Simulation summary

With SevenNet-0 (machine-learned potential), we obtain for monoclinic W₂MoGe₃Si₃ [Cm] (+1.5% uniaxial strain along [001], other dimensions held) an elastic strain energy of 2.511 meV atom⁻¹ and an applied uniaxial stress (σ > 0 for tension) of 3.586 GPa.

Calculations on NaGe5 [P-421m] (-1% uniaxial strain along [110]) with r²SCAN (remark: doubtful) yield an elastic strain energy of 1.066 meV atom⁻¹.

With MACE-MPA-0 (machine-learned potential), we obtain for orthorhombic Ru₃IrO₈ [Cmmm] (-2% biaxial strain in the (010) plane) an elastic strain energy of 13.86 meV atom⁻¹ and a half-trace of the in-plane stress tensor (compression negative) of -10.45 GPa.

With GGA-PBEsol, we obtain for monoclinic Nb₄AsP₃ [C2] (+1.6% biaxial strain in the (001) plane, other dimensions held) an elastic strain energy of 11.46 meV atom⁻¹ and a half-trace of the in-plane stress tensor (compression negative) of 7.149 GPa.